First-principles data

[r2SCAN+rVV10] layered hexagonal (held flat) Al0.75Sc0.25N with Ca on 4.17% of the cation sites and Si on 4.17% of the cation sites, stress-free, one quasi-random Al32Sc12Si2Ca2N48 cell: mean Bader charge of Al = 2.51 e, mean Bader charge of Si = 3.11 e, mean Bader charge of Sc = 1.88 e, mean Bader charge of Ca = 1.39 e, mean Bader charge of N = -2.33 e
[r2SCAN+rVV10] AlN, layered hexagonal, buckling suppressed by constraint, cation-site dopants Mg (8.33%) and Hf (8.33%), Al40Mg4Hf4N48 SQS supercell, one configuration, coherent with wurtzite (0001) at -3% biaxial strain: mean Bader charge of Al = 2.52 e, mean Bader charge of Mg = 1.69 e, mean Bader charge of Hf = 2.32 e, mean Bader charge of N = -2.43 e
[r2SCAN+rVV10] rock salt AlN with Sr on 4.17% of the cation sites and Si on 4.17% of the cation sites, stress-free, one quasi-random Al44Sr2Si2N48 cell: mean Bader charge of Al = 2.54 e, mean Bader charge of Si = 3.12 e, mean Bader charge of Sr = 1.35 e, mean Bader charge of N = -2.51 e
[r2SCAN+rVV10] AlN, layered hexagonal, buckling suppressed by constraint, cation-site dopants B (16.7%) and Lu (16.7%), zero stress, one Al32B8Lu8N48 special quasirandom structure (SQS): mean Bader charge of Al = 2.50 e, mean Bader charge of B = 2.24 e, mean Bader charge of Lu = 1.95 e, mean Bader charge of N = -2.37 e
[r2SCAN+rVV10] AlN, layered hexagonal, buckling suppressed by constraint, cation-site dopants Ca (25%) and Ge (25%), zero stress, one Al24Ca12Ge12N48 special quasirandom structure (SQS): mean Bader charge of Al = 2.50 e, mean Bader charge of Ca = 1.42 e, mean Bader charge of Ge = 2.01 e, mean Bader charge of N = -2.11 e
[r2SCAN+rVV10] (Zn, Ti)-codoped Al0.67Sc0.33N in the rocksalt structure (8.33% and 8.33% of cation sites, respectively), zero stress, one Al24Sc16Ti4Zn4N48 special quasirandom structure (SQS): mean Bader charge of Al = 2.52 e, mean Bader charge of Sc = 1.89 e, mean Bader charge of Zn = 1.15 e, mean Bader charge of Ti = 2.08 e, mean Bader charge of N = -2.16 e
[r2SCAN+rVV10] rock salt Al0.67Sc0.33N with Hf on 2.08% of the cation sites and C on 2.08% of the anion sites, stress-free, one quasi-random Al31Sc16HfCN47 cell: mean Bader charge of Al = 2.52 e, mean Bader charge of Sc = 1.89 e, mean Bader charge of Hf = 2.31 e, mean Bader charge of N = -2.30 e, mean Bader charge of C = -2.73 e
[r2SCAN+rVV10] HfO2 in the antipolar Pbca structure, dual-substituted on the cation sublattice with 6.25% Al and 6.25% Nb, epitaxially strained to the (001) plane of the polar phase at +2% biaxial strain, in its own lowest-energy orientation, single Hf28Al2Nb2O64 SQS: mean Bader charge of Al = 2.59 e, mean Bader charge of Hf = 2.73 e, mean Bader charge of Nb = 2.88 e, mean Bader charge of O = -1.36 e